First-principles data

According to PET-OMAD, Reuss's bound at 300 K (on a structure that the potential relaxed and DFT didn't), Pd3Hg2S2 (R-3m) has a Reuss-averaged bulk modulus B_R at 300 K (ML potential) of 71 GPa.